Computed values

transition-state theory with Eckart tunneling on CCSD(T)//ωB97X-D3(BJ) predicts that the gas-phase protolysis SiH2I2 + HCl → SiHClI2 + H2 (remark: the same calculation in ωB97M-V missed its lab check on rates; its basis overbinds saddles with such heavy atoms, so the barrier is probably too low) has a log10 of the rate constant in cm³ molecule⁻¹ s⁻¹ (100 °C, high-pressure limit) of -36.1, a log10 of the rate constant in cm³ molecule⁻¹ s⁻¹ (200 °C, high-pressure limit) of -31.2, a log10 of the rate constant in cm³ molecule⁻¹ s⁻¹ (300 °C, high-pressure limit) of -27.9 and a log10 of the rate constant in cm³ molecule⁻¹ s⁻¹ (400 °C, high-pressure limit) of -25.6.
DFT (r2SCAN) gives In-substituted SiGe (F-43m, 0.926% In occupancy on the Si site, 2.2×10²⁰ cm⁻³) (neutral dopants periodically arranged in the ordered alloy, cell fixed to the undoped r2SCAN one, site point group -43m) (remark: not checked against measurements) a mean nearest-neighbor distance of In of 2.553 Å, a displacement of In from the lattice site of 0.00 Å and a mean nearest-neighbor distance of the replaced atom in the undoped host of 2.402 Å.
DFT (r2SCAN) gives the (V_O + Sn_Hf) complex in m-HfO2 (q = +2, 3-fold coordinated O site, host O–Hf bond lengths 2.04–2.14 Å) (remark: such values missed their lab check) an initial-state O 1s binding-energy shift from the perfect crystal (one atom 3.2 Å from the defect's centre) of 0.69 eV, an initial-state O 1s binding-energy shift from the perfect crystal (one atom 3.3 Å from the defect's centre) of 0.49 eV, an initial-state O 1s binding-energy shift from the perfect crystal (one atom 3.4 Å from the defect's centre) of 0.39 eV, an initial-state O 1s binding-energy shift from the perfect crystal (one atom 3.5 Å from the defect's centre, the lower in value of 2 sorts there) of 0.52 eV, an initial-state O 1s binding-energy shift from the perfect crystal (one atom 3.5 Å from the defect's centre, the higher in value of 2 sorts there) of 0.74 eV and an initial-state O 1s binding-energy shift from the perfect crystal (one atom 3.7 Å from the defect's centre) of 0.41 eV.
r2SCAN-D4//PBE0-D3(BJ) predicts that the gas-phase reaction [BiF3]2 → 2 BiF3 (remark: not checked against measurements) has a dissociation enthalpy at 298 K of 77.4 kJ/mol.